| Formula | Symmetry | System | Method | Remark | Result | expt. |
|---|---|---|---|---|---|---|
| Pb7SnS6Se2 | #10 | - | PBE0 | doubtful: the k-points may have missed a band edge, or a crossing of bands | calculated minimum direct energy gap 1.190 eV | - |
| Ba2CaTaSe6 | #12 | - | SevenNet-0 (machine-learned potential) | - | heat of formation -1.46 eV/atom | - |
| MgZnO2 | P3m1 | +1.5% uniaxial strain along [11-20] | GGA-PBEsol | doubtful | reciprocal of the direction-averaged inverse hole effective mass 0.749 m_0 | - |
| IrHgTe4 | #10 | - | GGA-PBEsol | without LO-TO splitting | ω_max(Γ) 180 cm⁻¹ | - |
| RbLiAg2Te2 | #164 | - | HSE06 | - | atomic volume 28.3 Å3/atom | - |
| ScAu2O4 | #88 | keeping the ScCu2O4 lattice | GGA-PBEsol | - | near-Fermi-level density of states (DOS, window half-width ≈ 0.4 eV) 0.450 states/eV per atom | - |
| CaMg5InGa | #15 | - | r²SCAN | doubtful: the k-mesh, or the interpolation on it, may be too coarse | mass density 3.043 g/cm3; mean distance to the closest neighbouring atom 2.919 Å; a-axis length 9.652 Å; b lattice parameter 11.30 Å; c lattice constant 7.518 Å; β (conventional cell) 112.9 degrees | - |
| X2 phase yttrium oxyorthosilicate | - | +2% biaxial strain parallel to (001) | r²SCAN | doubtful | reciprocal of the direction-averaged inverse hole effective mass 2.197 m_0 | - |
| LaAgPb2Al | I-4m2 | - | BEEF-vdW | - | near-Fermi-level density of states (DOS, window half-width ≈ 0.2 eV) 0.430 states/eV per atom | - |
| L12 PtCu3 | - | +1.5% [110] uniaxial strain | GGA-PBEsol | - | calculated band-gap energy 0.00 eV | unstrained PtCu3 (ordered L1_2, Pm-3m): band gap 0 eV (metallic, no gap) |
| In8Bi2AsP3 | #6 | - | GGA-PBEsol | - | heat of formation -0.04 eV/atom | - |
| Sc2InS | #166 | -1.5% [1-100] uniaxial strain | GGA-PBEsol | - | near-Fermi-level density of states (DOS, window half-width ≈ 0.2 eV) 0.495 states/eV per atom; avg. Fermi velocity v_F 4.047 10⁵ m/s; strain energy per atom 1.370 meV atom⁻¹; uniaxial stress σ (positive in tension) -1.509 GPa | - |
| MnNi5Ga4 | P4/mmm | at 5 GPa | AM05 | - | near-Fermi-level density of states (DOS, window half-width ≈ 0.2 eV) 0.524 states/eV per atom; spin polarisation in the vicinity of the Fermi level -10.61 %; largest atomic spin magnetic moment 3.423 μ_B | - |
| caesium diuranate (Cs2U2O7) | #12 | +0.75% biaxial strain parallel to (001) | r2SCAN+D3(BJ) | - | calculated minimum direct energy gap 1.931 eV | - |
| HfGe7N8O4 | Imm2 | - | MACE-MPA-0 (machine-learned potential) | - | bulk modulus K 154 GPa | - |
| Ca8Rh | #225 | - | LDA | without LO-TO splitting | ω_max(Γ) 235 cm⁻¹ | - |
| BaCaNH | #186 | - | r²SCAN | - | atomic volume 19.3 Å3/atom | - |
| W4BC | #13 | -0.75% biaxial strain parallel to (100) | r²SCAN | - | calculated band-gap energy 0.00 eV | - |
| ReAu3Cu | C2/c | - | r²SCAN | - | near-Fermi-level density of states (DOS, window half-width ≈ 0.2 eV) 0.431 states/eV per atom; spin polarisation in the vicinity of the Fermi level 25.97 %; largest atomic spin magnetic moment 1.936 μ_B | - |
| TiNi3Si2 | #12 | - | PET-OMat-S (machine-learned potential) | without LO-TO splitting | ω_max(Γ) 477 cm⁻¹ | - |
| W5Rh | #123 | keeping the Cr5Rh lattice | optB86b-vdW | - | near-Fermi-level density of states (DOS, window half-width ≈ 0.2 eV) 0.751 states/eV per atom | - |
| Pb3GeSe4 | R-3m | - | rVV10 | - | bulk modulus K 27 GPa | - |
| Ta4Mo3 | #139 | +1% [100] uniaxial strain | r²SCAN | - | near-Fermi-level density of states (DOS, window half-width ≈ 0.2 eV) 0.835 states/eV per atom; strain energy per atom 0.992 meV atom⁻¹; uniaxial stress σ (positive in tension) 2.220 GPa | - |
| HfZrPt12In2 | I4/mmm | +1.5% biaxial strain in the (110) plane | r²SCAN | - | calculated band-gap energy 0.00 eV | - |
| HfWTi3C5 | #160 | pressure: 4 GPa | MS0 | - | near-Fermi-level density of states (DOS, window half-width ≈ 0.2 eV) 0.200 states/eV per atom | - |
| LiInGeSe4 | #82 | - | GGA-PBEsol | - | heat of formation -0.58 eV/atom | - |
| triiron aluminide (Fe3Al) | #225 | -1% biaxial strain parallel to (111) | LDA | doubtful | atomic volume 10.4 Å3/atom | - |
| Au3AgSn3 | #8 | +0.5% biaxial strain parallel to (100) | SevenNet-l3i5 (machine-learned potential) | - | strain energy per atom 0.132 meV atom⁻¹; average of the two in-plane principal stresses (tension taken as positive) 0.194 GPa | - |
| NbCo2Ag | #123 | P4/mmm ordering, 33% unlike pairs | r²SCAN | - | reflectance at 589 nm 61.06 %; 589 nm refractive index 3.349; optical extinction coefficient at a wavelength of 589 nm 3.935; 193 nm refractive index 1.328; optical extinction coefficient at a wavelength of 193 nm 2.247 | - |
| MnV2S6 | #12 | - | optB88-vdW | - | near-Fermi-level density of states (DOS, window half-width ≈ 0.2 eV) 0.342 states/eV per atom; spin polarisation in the vicinity of the Fermi level -27.78 %; largest atomic spin magnetic moment 1.436 μ_B | - |
| Ga3Al5P7As | #160 | (0001)-plane biaxial strain: +1.5%, cell clamped out of plane | MACE-MPA-0 (machine-learned potential) | - | strain energy per atom 6.238 meV atom⁻¹; average of the two in-plane principal stresses (tension taken as positive) 3.066 GPa | - |
| K4NiO4 | #12 | magnetic moments reversed on every other (110) plane | r²SCAN | - | largest atomic spin magnetic moment 0.967 μ_B; total energy relative to the FM-initialised calculation 0.17 meV per Ni atom | - |